DFT results

* the reaction Ru(cyclo[CCHCHCHCH])* → Ru* + cyclo[CCHCHCHCH]* on Ru(10-15): harmonic transition-state theory on RPBE//rev-vdW-DF2 log10 kf(200 °C) in s⁻¹ 4.6, log10 kf(300 °C) in s⁻¹ 6.0, log10 kf(400 °C) in s⁻¹ 7.1, log10 of the reverse rate constant in s⁻¹ at 300 °C, per site at unit coverages 7.0
* reaction MoO(acac)2* → Mo(acac)2* + O* on Mo(321), acac: acetylacetonate: harmonic transition-state theory on RPBE//rev-vdW-DF2 log10 kf(200 °C) in s⁻¹ 10.3, log10 kf(300 °C) in s⁻¹ 10.8, log10 kf(400 °C) in s⁻¹ 11.2, log10 of the reverse rate constant in s⁻¹ at 300 °C, per site at unit coverages 9.7